First-principles data

Crystal & Symmetry & System & Functional & Remark & Result \\
\hline
rock-salt lead(II) selenide & Fm$\bar{3}$m, No. 225 & Ar interstitial ($\mathrm{Ar_{i}}$) & DD-RSH-CAM & a lower state may be missing; this method missed its lab check & only stable charge 0.00 e \\
hydroxylated monoclinic HfO2(-111), with 2.3 terminal OH and 2.3 bridging OH per nm² & - & F atom (bonded to Si, and to Hf of the surface) of intact adsorbed SiMe3F, coverage 0.76 per nm² & r²SCAN+rVV10 & at best metastable, as a reacted form is lower & bond length F-Si 1.67 Å; bond length F-Hf (to the surface) 2.27 Å; height above the adsorbate-free surface's top heavy atom 0.6 Å \\
amorphous indium gallium oxide with an atomic In:Ga ratio of 2:1 & - & O atom (bonded to 3 In and 1 Ga at 2.00 to 2.22 Å), pristine structure from quench run 5 & r²SCAN with semicore states & such values missed their lab check; a learned potential made the glass & quadrupole coupling C_Q of ¹⁷O -2.04 MHz \\
second transition state in the aqueous cleavage of the Ge-Ge bond of GeH(GeH3)2-GeH3 (a cluster model of germanium) by OH⁻ with N(CH3)4⁺ & - & 3 further explicit waters, etchant at 1 mol/L, its parts already together, direct path with no adduct; at this point: H transfer & ωB97M-V/SMD//B3LYP-D4 & - & intrinsic atomic orbital charge on the central Ge 0.56 e; intrinsic atomic orbital charge on the leaving Ge -0.06 e \\
amorphous 1:3:6 indium-gallium-zinc oxide & - & In atom (neighbours O at 2.01, 2.03, 2.07 and 2.11 Å; nearest metal Zn at 2.96 Å), pristine structure from quench run 7 & LAK ΔSCF on r²SCAN geometries & not checked against measurements; a learned potential made the glass & core-level In 3d binding-energy shift (relative to its element's mean in the defect-free film) 0.32 eV \\
anatase-type TiO$_2$–GeO$_2$ superlattice with (001) stacking & - & periodic 2/1 stack of cation planes, vanishing stress tensor, sp. gr. C2/c & DFT (PBEsol) & not checked against measurements & lowest zone-center optical phonon (36-atom cell, no LO-TO splitting) 50 cm-1; highest zone-center optical phonon (36-atom cell, no LO-TO splitting) 810 cm-1 \\
Mg replacing Ga near the amorphous SiO$_2$/amorphous InGaZnO$_4$ interface (structural model 2) & - & 3.9 Å into the a-InGaZnO$_4$ from interface 1 & hybrid DFT (HSE06) & one site in one model; a metastable level; involves a charge at which the stack's own anions bond to each other; this method missed its lab check & transition level above valence band of amorphous InGaZnO4 (+1/0) 1.71 eV \\
MgZnO$_2$:Sn (space group Pmc2₁) with Sn substituting 12.5% of Zn, [Sn_Zn] = 2.6×10²¹ cm⁻³ & - & chemically ordered alloy, periodic neutral impurities, r2SCAN lattice of the undoped host, spin-orbit coupling neglected & HSE06 on r²SCAN geometries & not checked against measurements; the host is distorted throughout the cell & calculated gap between the doped cell's filled and empty bands (at the sampled k-points) 2.875 eV \\
Mo at the Cu/TiN coincidence phase boundary with (111) planes facing each other and Ti-terminated TiN & - & one impurity atom per 0.66 nm², near-coincidence match of 4:3 surface cells, in-plane rotation 30°, misfit accommodated by straining TiN -2.4% and -2.4% & RPBE & the same calculation in r2SCAN missed its lab check; an idealized interface, with no sites tried inside the TiN; the conductor would break within itself first & Rice-Wang change in the work of separation per solute atom (negative if embrittling) (solute on the TiN fracture surface) 1.04 eV \\
gas-phase abstraction Mo((CH3)3CN)2Cl2 + OH → Mo(CH3C(CH2)(CH3)N)((CH3)3CN)Cl2 + H2O & - & - & transition-state theory with Eckart tunneling on PBE0-D3(BJ)//ωB97X-D3(BJ) & not checked against measurements & log10 of the rate constant in cm³ molecule⁻¹ s⁻¹ (100 °C, high-pressure limit) -10.8; log10 of the rate constant in cm³ molecule⁻¹ s⁻¹ (200 °C, high-pressure limit) -11.3; log10 of the rate constant in cm³ molecule⁻¹ s⁻¹ (300 °C, high-pressure limit) -11.6; log10 of the rate constant in cm³ molecule⁻¹ s⁻¹ (400 °C, high-pressure limit) -11.7 \\
Li/Ti co-doped rocksalt AlN with 2.08% Li and 4.17% Ti on the cation sites & - & stress-free, Al$_{45}$Ti$_2$LiN$_{48}$ SQS supercell, one configuration & HSE06 on r²SCAN+rVV10 geometries & this method missed its lab check & calculated band gap (counting any defect levels) 2.37 eV \\
Zr$_2$Al$_2$O$_7$ glass & - & reaction Zr-O + NH3 → Zr-NH2 + H-O of one molecule with one Zr-O bond, at one 2.03 Å bond picked for a low transition state and for a low product, with the attacked Zr bonded to 7 O, and the leaving O to 1 Al and 2 Zr at angles of 104° and 129° to the bond, at the transition state & r²SCAN+rVV10 & a learned potential made the glass; other bonds change too; the attacked bond doesn't fully break & Bader charge of the attacked Zr 2.66 e; Bader charge of the leaving O -1.47 e; Bader charge of the molecule's N -1.52 e; Bader charge of the transferred H 0.63 e \\
gaseous HfCl3(NEtMe) & - & name: trichloro(ethylmethylamido)hafnium & binary-encounter-Bethe (BEB) theory on G0W0 levels//ωB97X-D3(BJ) & not checked against measurements & peak total electron-impact ionization cross section 25.2 Å²; electron energy at the peak of the ionization cross section 71 eV \\
amorphous 3:1:1 indium-gallium-zinc oxide & - & O atom (of those within 4 Å) whose 1s level changes most at an O vacancy (charge 0) & LAK with a full core hole on r²SCAN geometries & such values missed their lab check; a learned potential made the glass; some sites may ionize in a larger cell; some sites aren't minima in HSE06; some sites include a lasting rearrangement of the glass & scatter (1σ) of the centroid of the O K-edge absorption (over 31 sites) 0.24 eV; centroid of the O K-edge absorption (over 528 to 548 eV, with 1 eV broadening, calibrated to ZnO's measured peak, mean over the 3 sites where it's bonded to 2 In and 1 Ga) 538.60 eV; centroid of the O K-edge absorption (over 528 to 548 eV, with 1 eV broadening, calibrated to ZnO's measured peak, mean over the 3 sites where it's bonded to 2 In, 1 Ga and 1 Zn) 538.30 eV; centroid of the O K-edge absorption (over 528 to 548 eV, with 1 eV broadening, calibrated to ZnO's measured peak, mean over the 6 sites where it's bonded to 3 In) 538.32 eV; centroid of the O K-edge absorption (over 528 to 548 eV, with 1 eV broadening, calibrated to ZnO's measured peak, mean over the 4 sites where it's bonded to 3 In and 1 Ga) 538.26 eV; centroid of the O K-edge absorption (over 528 to 548 eV, with 1 eV broadening, calibrated to ZnO's measured peak, mean over the 3 sites where it's bonded to 1 In, 1 Ga and 2 Zn) 538.54 eV \\
transition structure for forming WOF$_3$ and GeH$_3$F from WOF$_4$ and GeH$_3$ by gas-phase abstraction & - & reaction path with spin multiplicity 2 & ωB97X-D3(BJ) & - & W-F distance (breaking bond) 1.89 Å; W-F Mayer bond order (breaking bond) 0.85; Ge-F distance (forming bond) 2.63 Å; Ge-F Mayer bond order (forming bond) 0.10 \\
a shorted capacitor of polar (Pca21) ZrO2 (001) between N-ended HfN(111) electrodes & - & 8 cation planes thick, rock-salt HfN strained to fit the film, abrupt single-domain model, polarization counted from cubic fluorite, planes counted from the interface that the polarization points away from & r²SCAN+rVV10 & not checked against measurements; an electrode reconstructed & density of states at the Fermi level in cation plane 7 0.00054 per eV per cation; density of states at the Fermi level in cation plane 8 0.013 per eV per cation \\
polar orthorhombic (Pca21) ZrO$_2$ with N on 3.12% of the anion sites and compensating vacancies on 1.56% of the O sites & - & (001) film at -2% biaxial strain (Zr$_{32}$O$_{61}$N$_2$ cell), homogeneous polar-to-reversed-polar path via tetragonal symmetry & DFT (LDA) & not checked against measurements & switching barrier 26.0 meV per formula unit; energy of the reversed state relative to the start, with the dopants left in place 13.6 meV per formula unit; spontaneous polarization (half the charge switched along c) 55.8 μC/cm² \\
BN & F-43m & N on B's site, net spin 1 μB at charge +1 and 0 μB at charge 0 & HISS & from an extrapolated curve; such barriers missed their lab check, and real ones can be far lower & classical capture barrier from the configuration-coordinate curves (electron capture at charge +1) 1.86 eV \\
bilayer of ZrSSe (Se-Zr-S from the bottom) on ZrSSe (S-Zr-Se from the bottom) sliding from AbC AbC to AbC BcA stacking & - & registry given bottom first, anions in caps & r²SCAN+rVV10 & not checked against measurements & peak interlayer shear stress (out of AbC AbC stacking) 470 MPa \\
W (tungsten) & Im$\bar{3}$m, No. 229 & C-O interstitial pair, 108 atoms in the defect-free supercell & PBEsol on rescaled r²SCAN geometries & not checked against measurements; the interaction reaches far, so further shells and periodic images may matter; only an order of magnitude, with no vibrational entropy & log10 of the equilibrium pairing constant (the pairs' concentration over the product of the lone atoms', all per host atom, in dilute solution at 100 °C) 6.8; log10 of the equilibrium pairing constant (the pairs' concentration over the product of the lone atoms', all per host atom, in dilute solution at 400 °C) 3.9 \\
CoSi$_2$ (cobalt disilicide) & Fm$\bar{3}$m, No. 225 & one extra S atom, on a Co site, having kicked out the Co atom & DFT (r2SCAN) & probably only metastable against splitting into two defects & distance from the S defect atom to the nearest Co site of the perfect lattice 0.29 Å \\
amorphous 2:3:1 indium-gallium-zinc oxide & - & O atom (bonded to 3 In and 1 Zn at 1.98 to 2.24 Å), pristine structure from quench run 3 & LAK on r²SCAN geometries & such values missed their lab check; a learned potential made the glass & quadrupole coupling C_Q of ¹⁷O 2.27 MHz \\
gas-phase oxygen transfer WCp2 + N2O → WOCp2 + N2 & - & - & ωB97M-V//ωB97X-D3(BJ) & this method missed its lab check on activation energies; spin-contaminated; strong spin-orbit coupling is left out; a far lower saddle may exist & activation enthalpy at 298 K (from separated reactants, singlet path) 46.7 kJ/mol \\
reaction HCOOH* → HCO* + OH* on Ru(0001) precovered with 1.3 cod per nm² & - & 1.59 nm² cell, cod: 1,5-cyclooctadiene & rev-vdW-DF2 & - & C-O distance in the transition state (breaking bond) 1.91 Å; magnitude of the transition state's imaginary frequency (rigid slab) 278 cm-1; net Bader charge on the adsorbate in the transition state -0.80 e; zero-point correction to the forward barrier -0.05 eV \\
[Ru(C$_3$H$_2$O$_4$)(OH)(H$_2$O)$_4$]⁻(aq) & - & octahedral, singlet, ligand bound by 1 carboxyl O; ligand, in any protonation state: malonate & B3LYP-D4/C-PCM with no outer waters & - & highest harmonic wavenumber 3807 cm-1 \\
bare WC(0001), ending in W & - & ordered monolayer of the phosphonic acid C18H39O3P (R-PO(OH)2 → RPO3H* + ½ H2, R = octadecyl), 3.42 molecules per square nanometre, with 1 in the computational cell & r²SCAN+rVV10 on rev-vdW-DF2 geometries & not checked against measurements & reaction energy per molecule (from the uncoated surface and the gas, negative if favourable) -4.06 eV; work function of the uncoated surface 5.15 eV \\
association complex formed by SiH$_3$I and AlH$_3$ in the gas phase before they exchange ligands to yield SiH$_4$ and AlH$_2$I & - & spin singlet & ωB97M-V//ωB97X-D3(BJ) & not checked against measurements & enthalpy at 298 K relative to the separated reactants -32.7 kJ/mol \\
HfC (hafnium monocarbide) & Fm$\bar{3}$m, No. 225 & Re diffusing by the vacancy mechanism, Hf-substitutional, in a pair with V_Hf, rich limits at Δμ$_i$ = 0 or zero vacancy formation energy, whichever is reached first, without other compounds & DFT (r2SCAN) & this method missed its lab check; a lower path may be missing; diffusion in real samples may be far faster & activation energy of diffusion with equilibrium vacancies (Hf-rich) 12.61 eV; activation energy of diffusion with equilibrium vacancies (C-rich) 11.17 eV \\
Si0.5Ge0.5(100)-(2×1), with one Cl on each dimer atom & - & etch step (*Si)SiCl3 + H(g) → *Si• + SiHCl3(g) (H• breaking the last Si-Si back bond; once the site has reacted with 2 Cl2), at a site where one Si atom starts bonded to Cl at 2.05, Cl at 2.06, Cl at 2.06, Si at 2.46 Å, 1.22 nm² cell & HSE06-D3(BJ)//r²SCAN+rVV10 with a ωB97M-V cluster correction & not checked against measurements; includes the strain of a crowded layer; one random arrangement of the alloy & adsorption energy before reaction (negative if bound) 0.03 eV \\
AlN:Be (layered hexagonal, planarity enforced, Be = 18.8% of cations, compensating V_N = 6.25% of N sites) & - & stress-free, Al$_{39}$Be$_9$N$_{45}$ SQS supercell, one configuration & DFT (r2SCAN) & not checked against measurements & energy relative to the wurtzite phase 184.9 meV per formula unit \\
the reaction CH3CH2OH* → CH3CHOH* + H* on Mo(110) precovered with 10.7 O per nm² & - & 1.12 nm² cell & optB88-vdW//rev-vdW-DF2 & not checked against measurements; the layer rearranges into a lower form than its reference; the layer has a lower arrangement that the search missed & reaction energy (each species adsorbed separately) 0.24 eV \\
α-cristobalite SiO2(101) with 2.4 OSiMe3 and 2.4 OH per nm² & - & C atom (in a molecule with no bond to the surface; bonded to 3 H and C; one of 6 alike) of intact adsorbed W(NtBu)2(NMe2)2, coverage 0.61 per nm² & PBEsol ΔSCF on r²SCAN+rVV10 geometries & its lab check passed, but had no case like this; one of several forms of this termination & core-level C 1s binding energy (from the vacuum level of the adsorbate-free surface, calibrated to one measured line) 289.23 eV \\